{"formula": "C18H32N8O2", "sg": "P-1", "xc": "r²SCAN+rVV10", "energy spacing of the two uppermost valence bands [eV]": 0.08}
{"formula": "C15H21NO3", "sg": "P21", "xc": "DFT-HSE06", "computed band gap [eV]": 4.24}
{"formula": "Rb4CsI5", "sg": "R-3m", "xc": "r²SCAN+rVV10", "electron effective mass [m0]": 0.35}
{"formula": "Ga5Zn2Mg5", "sg": "C2/m", "xc": "DFT-r2SCAN", "σ_abs/V for a small spherical nanoparticle in water at λ = 400–700 nm [μm²/μm³]": 7.4, "σ_abs/V for a small spherical nanoparticle in water at λ = 700–1350 nm [μm²/μm³]": 2.7}
{"formula": "Zn2PdRh", "sg": "Fm-3m", "xc": "DFT-r2SCAN", "shortest Pd–Zn bond length [Å]": 2.60, "shortest Rh–Zn bond length [Å]": 2.60}
{"formula": "GaZr4Ge", "sg": "I422", "xc": "DFT-r2SCAN", "R(450 nm) [%]": 49, "R(550 nm) [%]": 48, "R(633 nm) [%]": 50, "R(650 nm) [%]": 50}
{"formula": "TiFe3Bi3SrO12", "sg": "R3", "xc": "r²SCAN+U", "elastic stiffness constant C11 [GPa]": 246, "elastic stiffness constant C12 [GPa]": 117, "elastic stiffness constant C13 [GPa]": 50.8, "elastic stiffness constant C33 [GPa]": 167, "elastic stiffness constant C44 [GPa]": 42.3, "elastic stiffness constant C14 [GPa]": -21.9}
{"formula": "Sc3Zn2Al2", "sg": "C2/m", "xc": "DFT-r2SCAN", "average QTAIM atomic volume of Sc [Å³]": 12.8, "average QTAIM atomic volume of Zn [Å³]": 21.4, "average QTAIM atomic volume of Al [Å³]": 23.3}
{"formula": "Co4La8Sr", "sg": "I4/m", "xc": "DFT-r2SCAN", "average QTAIM atomic volume of Sr [Å³]": 38.3, "average QTAIM atomic volume of La [Å³]": 33.7, "average QTAIM atomic volume of Co [Å³]": 26.8}
{"formula": "Ti2Ni3Li5O10", "sg": "P-1", "xc": "r²SCAN+U", "hole effective mass at 10° from the b axis [m0]": 1.6, "hole mass 23° off [111] [m0]": 6.0, "hole mass 4° off [10−1] [m0]": 8.5}
{"formula": "InAgS2", "sg": "P3m1", "xc": "r²SCAN+rVV10", "ε2 at 0.5 eV excluding the intraband (Drude) term": 5.1, "ε2 at 0.75 eV excluding the intraband (Drude) term": 3.3, "ε2 at 1 eV excluding the intraband (Drude) term": 1.5, "ε2 at 1.25 eV excluding the intraband (Drude) term": 1.3, "ε2 at 1.5 eV excluding the intraband (Drude) term": 1.4, "ε2 at 2 eV excluding the intraband (Drude) term": 1.5}
{"formula": "Sn3NiMn2", "sg": "Cmmm", "xc": "DFT-r2SCAN", "partial DOS of Mn 3d states at EF per eV and Mn atom": 0.76, "partial DOS of Ni 3d states at EF per eV and Ni atom": 0.52, "partial DOS of Sn 5s states at EF per eV and Sn atom": 0.043, "partial DOS of Sn 5p states at EF per eV and Sn atom": 0.32}